First-principles data

the hexagonal TaGe2 (11-20) surface (P6222, No. 180) (t_film = 4.1 Å) was studied in DFT-r2SCAN, where its mean distance to the nearest neighbour equals 2.644 Å, its distance between the film's outermost nuclei equals 2.748 Å and its shortest distance between two atoms equals 2.572 Å.
the monoclinic Hg2InSe (110) surface (C2/m, No. 12) (t_film = 3.9 Å) was studied in DFT-PBEsol, where its mean distance to the nearest neighbour equals 2.752 Å, its distance between the film's outermost nuclei equals 3.680 Å and its shortest distance between two atoms equals 2.641 Å.
the orthorhombic FeB (100) surface (Cmcm, No. 63) (t_film = 5.7 Å) was studied in DFT-PBEsol, where its mean distance to the nearest neighbour equals 1.919 Å, its distance between the film's outermost nuclei equals 4.129 Å and its shortest distance between two atoms equals 1.763 Å.
An ultrathin sheet of monoclinic W4MoS6Te4 (Cm, No. 8) (1 ML) was studied in r2SCAN+D3(BJ), where its mean distance to the nearest neighbour equals 2.483 Å, its height between the outermost atoms equals 4.038 Å, its lattice constant a equals 3.313 Å and its lattice constant b equals 28.47 Å.
Within HSE06+D3, a sheet of SnWMoS6 (Cm) (2 layers) is found to have a mean distance to the nearest neighbour of 2.409 Å, a height between the outermost atoms of 10.16 Å and a mean spacing of the layers of 6.355 Å.
The (100) surface of YNi2SiP (I4mm) (7.7 Å film) was studied in DFT-r2SCAN, where its mean distance to the nearest neighbour equals 2.354 Å, its distance between the film's outermost nuclei equals 6.136 Å and its shortest distance between two atoms equals 2.175 Å.
the trigonal LaZrSbO6 (11-20) surface (P312, No. 149) (t_film = 8.1 Å) was studied in DFT-HSE06, where its mean distance to the nearest neighbour equals 1.994 Å, its distance between the film's outermost nuclei equals 7.141 Å and its shortest distance between two atoms equals 1.890 Å.
Within DFT-HSE06, the (100) surface of Ga2BAs2Sb (Imm2) (7.8 Å film) is found to have a mean distance to the nearest neighbour of 2.224 Å, a distance between the film's outermost nuclei of 6.289 Å and a shortest distance between two atoms of 2.022 Å.
the tetragonal TiW2 (110) surface (I4/mmm, No. 139) (t_film = 11.1 Å) was studied in DFT-r2SCAN, where its mean distance to the nearest neighbour equals 2.657 Å, its distance between the film's outermost nuclei equals 8.787 Å and its shortest distance between two atoms equals 2.599 Å.
Within DFT-r2SCAN, the (110) surface of MgHfPtPd (F-43m) (4.6 Å film) is found to have a mean distance to the nearest neighbour of 2.638 Å, a distance between the film's outermost nuclei of 2.768 Å and a shortest distance between two atoms of 2.579 Å.
the rhombohedral Ga3AlN2P2 (11-20) surface (R3m, No. 160) (t_film = 8.8 Å) was studied in DFT-r2SCAN, where its mean distance to the nearest neighbour equals 2.003 Å, its distance between the film's outermost nuclei equals 8.027 Å and its shortest distance between two atoms equals 1.801 Å.
The (11-20) surface of Rh2Co3 (R-3m) (10.3 Å film) was studied in DFT-r2SCAN, where its mean distance to the nearest neighbour equals 2.447 Å, its distance between the film's outermost nuclei equals 9.126 Å and its shortest distance between two atoms equals 2.323 Å.
The (10-10) surface of La3Pd2CuAl3 (P-62m) (12.5 Å film) was studied in DFT-r2SCAN, where its mean distance to the nearest neighbour equals 2.780 Å, its distance between the film's outermost nuclei equals 11.42 Å and its shortest distance between two atoms equals 2.617 Å.
Within DFT-HSE06, the tetragonal Cs3Au2Br (110) surface (P4/mmm, No. 123) (t_film = 11.9 Å) is found to have a mean distance to the nearest neighbour of 3.720 Å, a distance between the film's outermost nuclei of 9.249 Å and a shortest distance between two atoms of 3.702 Å.
the monoclinic Au4Ag5In (100) surface (C2/m, No. 12) (t_film = 21.7 Å) was studied in DFT-r2SCAN, where its mean distance to the nearest neighbour equals 2.857 Å, its distance between the film's outermost nuclei equals 20.33 Å and its shortest distance between two atoms equals 2.791 Å.
Within DFT-r2SCAN, the monoclinic TiAlNb2C4 (010) surface (C2/m, No. 12) (t_film = 4.6 Å) is found to have a mean distance to the nearest neighbour of 2.134 Å, a distance between the film's outermost nuclei of 3.151 Å and a shortest distance between two atoms of 2.049 Å.
the orthorhombic SnSTe (110) surface (Imma, No. 74) (t_film = 5.5 Å) was studied in DFT-PBEsol, where its mean distance to the nearest neighbour equals 2.598 Å, its distance between the film's outermost nuclei equals 3.666 Å and its shortest distance between two atoms equals 2.426 Å.
A film, in (110) orientation, of ThSb (roughly 11 Å in thickness, outermost Th sites occupied by La) was studied in DFT-PBEsol, where its mean distance to the nearest neighbour equals 3.279 Å, its height between the outermost atoms equals 8.436 Å and its distance from a replaced site to the nearest atom of the rest of the film equals 3.268 Å.
Within DFT-r2SCAN, the cubic Cs2CrF6 (110) surface (Fm-3m, No. 225) (t_film = 6.3 Å) (remark: doubtful: the cells may differ in a second way, such as a distortion that only some of them made, so their differences needn't come from the stated change) is found to have a mean distance to the nearest neighbour of 2.088 Å and a shortest distance between two atoms of 1.788 Å.
A sheet of AgCuS6 (C2/m) (2 layers) was studied in r2SCAN+D3(BJ), where its mean distance to the nearest neighbour equals 2.123 Å, its height between the outermost atoms equals 13.39 Å and its mean spacing of the layers equals 7.899 Å.